Computed values

The reaction Sn* + 4 F* + 2 THF(g) → Sn vacancy + SnF4(THF)2(g) at a top Sn atom (originally bonded to 5 O and 1 F) on fluorine-terminated rutile SnO2(110) at 9.3 F nm⁻² (surface unit cell of 1.29 nm²) was studied in r2SCAN+rVV10 (remark: not checked against measurements; sensitive to the slab's thickness), where its overall reaction energy per atom removed equals 3.69 eV.

the aqueous cleavage of the Si-N bond of Si(OPO(OH)2)(OH)2-NHSiH3 (a cluster model of nitride in phosphoric acid) by H3PO4 with H3O⁺ (extra explicit H2O: 3, etchant: 1 mol/L, preassociated, mechanism: associative) was studied in PBE0-D3(BJ)/SMD//B3LYP-D4 (remark: this method missed its lab check; the change with temperature is unreliable; ωB97M-V's Si-N barriers are far below those from measured etch rates), where its log10 of the Eyring rate per bond in s⁻¹ (80 °C, 1 mol/L of preassociated etchant) equals 8.7 and its log10 of the Eyring rate per bond in s⁻¹ (160 °C, 1 mol/L of preassociated etchant) equals 8.5.

direct dissociation of CF* to adsorbed C and adsorbed F over Ir(100) was studied in RPBE//rev-vdW-DF2, where its activation barrier from the adsorbed reactant equals 1.34 eV.

near-interface P vacancy in a pseudomorphic In0.5Ga0.5P/GaAs(001) heterostructure (3.5 Å into In0.5Ga0.5P from interface 1, local environment 2 Ga + 2 In) was studied in r2SCAN (remark: one site in one model; includes a wider rearrangement of the stack; not converged with the cell's size; the same calculation in HSE06 missed its lab check), where its effective correlation energy U (charge -2) equals 0.01 eV.

Within HSE06, V_O containing one H in amorphous In_3Al_1Zn_2O_x (averaged across sites) (remark: a learned potential made the glass; not checked against measurements; the RPA puts such levels lower in energy; some of its traps are shallow in r2SCAN, and may ionise in a larger cell; at some sites another trap is over 1 eV lower) is found to have a transition level below conduction band (+1/-1) of -0.62 eV and a transition level below conduction band (+1/-1, after any downhill hop at each charge) of -0.80 eV.

solid La(C2H12B2N)3(thf) (C2H12B2N has SMILES [BH3-][N+]([BH3-])(C)C) (molecular crystal, space group Pca21, 8 formula units per primitive cell, hypothetical packing copied from the Nd analogue, an ordered model of a disordered crystal) was studied in rev-vdW-DF2, where its density equals 1.246 g/cm³, its shortest lattice constant equals 10.417 Å, its middle lattice constant equals 20.355 Å and its longest lattice constant equals 21.428 Å.

Al_5 on bare Si(100)-p(2×2) featuring buckled surface dimers, no passivation (most stable configuration found, no reaction with the surface) was studied in r2SCAN+rVV10 (remark: this method missed its lab check; the flat form isn't level), where its energy to detach one atom as an isolated adatom equals 0.91 eV.

A surface Hf atom (bonded to 6 O; 0.8 Å below the adsorbate-free surface's top heavy atom) beside intact adsorbed SiMe2(NMe2)2 on bare (001) surface of monoclinic HfO2 (surface coverage 0.95 nm⁻²) was studied in r2SCAN on r2SCAN+rVV10 geometries (remark: the surface is metastable, as it has a lower form; a bond of the surface opens), where its Bader charge of Hf (ground state) equals 2.63 e and its Bader charge of Hf (with the core hole, counting its charge) equals 2.75 e.